Simulation summary

formula & theory & remark & energy change on exchange with a surface atom [eV] \\
\hline
Ni_1 on Pd(100) & DFT (PBEsol) & - & 0.040 \\
Ag_1 on Ir(110) & DFT (PBEsol) & - & 0.813 \\
Pt_1 on Ag(100) & r2SCAN+rVV10 & - & -0.698 \\
single Mo adatom on the Al(111) surface alloy with 25 at.% Bi in the outermost layer & r2SCAN+rVV10 & a lower site may have been missed; the adatom is metastable, as it's lower once it enters or rearranges the surface; the adatom is partly embedded, or the surface buckles under it; the added element's arrangement is assumed & -1.818 \\